DFT results

Task: estimate the HSE result for interstitial H (charge 0; as H on metal; nearest metals Zn at 1.8 Å, Zn at 2.0 Å, In at 2.2 Å, Zn at 3.1 Å and Zn at 3.1 Å) in amorphous In-Zn oxide (In:Zn = 1:2) (remark: not checked against measurements; a learned potential made the glass; the structure isn't a minimum in HSE06).
Answer: energy relative to the mean of the two neighbouring charge states (positive if this form is never stable, counting only the hydride at -1) 2.25 eV

Q: What does HSE give for an O vacancy holding one H (charge 0; as H on metal; the missing O was bonded to 2 In, 1 Ga and 1 Zn; nearest metals In at 1.9 Å, In at 2.5 Å, Zn at 2.6 Å, Ga at 2.9 Å and Zn at 3.4 Å) in a-InGaZnO4 (low density, 4.75 g/cc) (remark: not checked against measurements; a learned potential made the glass; it may ionize in a larger cell)?
A: The energy relative to the mean of the two neighbouring charge states (positive if this form is never stable) is 0.27 eV.